Simulation summary

Task: estimate the HSE06 result for InCsI₂ [#14].
Answer: theoretical minimum direct band gap 2.51 eV